Computed values

- Mo_Ru at the RuAl(110)/α-quartz SiO<sub>2</sub>(0001) coincidence interface with O-terminated SiO<sub>2</sub>, one solute atom per 1.26 nm², matched at 10:6 surface cells, rotated by 0°, SiO2 strained by 1.1% and -1%: PBEsol (remark: not checked against measurements; an idealized interface, with no sites tried inside the SiO2; the partner has distorted; the interface was relaxed in a higher electronic state) solute binding energy at the most stable site relative to a substitutional site in bulk RuAl, negative if bound -2.14 eV
- RuAl (CsCl prototype), Σ5 (210)[001] symmetric tilt GB, Mo on Al site, substituting on the most compressed Al site, one solute atom per 1.19 nm²: r2SCAN (remark: not checked against measurements) ΔE<sub>seg</sub> from a substitutional site in bulk RuAl (negative = attractive) 1.20 eV